According to r²SCAN+U+rVV10, NiSb3O6 (P-1) has a formation energy of -1.41 eV per atom. At the r²SCAN level, S2 Sr1 Zn1 (Pca2$_1$, orthorhombic) shows a formation energy of -1.68 eV per atom. According to r²SCAN+rVV10, Cu2 Ge2 Te3 (P6$_3$/mmc, hexagonal) has a formation energy of 0.02 eV per atom. According to r²SCAN, Ca1 Co1 H3 (Pm$\bar{3}$m, cubic) has a formation energy of -0.52 eV per atom. According to r²SCAN+rVV10, O7 P1 Tm1 W1 (P2$_1$, monoclinic) has a formation energy of -2.90 eV per atom. At the r²SCAN+U level, B2 Mn1 O8 Si2 (P$\bar{3}$, trigonal) shows a formation energy of -2.78 eV per atom. According to r²SCAN, Ag2 Hf1 O5 Ti1 (P1, triclinic) has a formation energy of -2.39 eV per atom. Experiment gives Sr2Al2SiO7 (P-421m) a formation enthalpy of -941.83 kcal/mol (298 K). According to r²SCAN, Sr2Al2SiO7 (P21) has a formation energy of -3.33 eV per atom.